Simulation summary

With r2SCAN meta-GGA, we obtain for IrRhTiGe in I-4m2 a Vzz(Ge) of 3.01 ×10²¹ V/m², a Ge quadrupolar asymmetry parameter ηQ of 0.00, an abs(CQ) for Ge of 14.2 MHz and a position of the highest-frequency peak in the germanium NQR spectrum of 2.37 MHz. With r2SCAN meta-GGA, we obtain for KCuCO3F in Pmc21 a net magnetization of 0.00 Bohr magnetons per atom.